Ru₂BiLaO₆ (Imm2), neutral O vacancy defect (site 3 of 3), 30 atoms per supercell, pure elements as reference; r2SCAN+D3(BJ) (remark: doubtful: it includes the strain energy of another functional's geometry); formation energy E_f 3.52 eV
ZnLiCl₃, neutral Li vacancy defect in a sheet, 40 atoms per supercell, pure elements as reference; r2SCAN+rVV10; formation energy E_f 5.31 eV